Calculated properties

Calculations on a nanosheet of TiSnS₂Se₂ in P2/m, no. 10 (1L nanosheet) with PBE+D3(BJ) yield a density of states within about 0.2 eV of the Fermi level of 0.215 states/eV per atom.

Calculations on a (110) slab of zinc-blende GaP in F4̄3m, no. 216 (thickness t = 15.6 Å) with PET-MAD-S 1.6 (machine-learned potential) yield a surface energy of 0.88 J/m2. Experiment gives it a surface energy of 1.9 J/m² (zinc-blende, (110) face).

Calculations on the (001) surface of Ru2Pt in Immm (16.3 Å film) with DFT (PBEsol) yield a work function of 4.44 eV.

Calculations on WSnSe₄ in Imma, no. 74 with DFT (PBEsol) yield an energy of formation of -0.30 eV/atom.

Calculations on the V_In⁰ defect (next to 2 N and 2 P) in In₃AlNP₃ in Amm2, no. 38 (32-atom host supercell) with r2SCAN+rVV10 (remark: doubtful: the moment doesn't fit the electron count, so bands are partly filled on this k-mesh) yield a net spin moment of the cell of 1.706 μB and a largest spin moment on one atom of 0.663 μB.

Calculations on the V_As⁰ defect in cubic BAs (32-atom supercell, As-rich conditions) with DFT (PBEsol) yield a defect formation energy of 5.80 eV.

With PET-OMat-S (machine-learned potential), we obtain for the W_Mo defect in Ti₂MoSi₆ in C222, no. 21 (1 of 4 replaced) a substitution energy of 0.43 eV.

Calculations on GaAlTe₂ in P3m1, no. 156 with PBE+D3 yield a calculated smallest direct gap of 0.913 eV.